Within phonons alone in r²SCAN, at 300 K, KAlSi [P4/nmm] is found to have a mean free path of electrons at 300 K in r2SCAN of 8.3 nm.

Within phonons alone in r²SCAN, at 300 K, CaCu4Ni [P-6m2, no. 187] is found to have a mean free path of electrons at 300 K in r2SCAN of 19.8 nm.

Cu4KSe3 [P4/mmm, no. 123] was studied in phonons alone in r²SCAN, at 300 K, where its mean free path of electrons at 300 K in r2SCAN equals 4.3 nm.

Within phonons alone in r²SCAN, at 300 K, GaNiSi [F-43m, no. 216] is found to have a mean free path of electrons at 300 K in r2SCAN of 12.5 nm.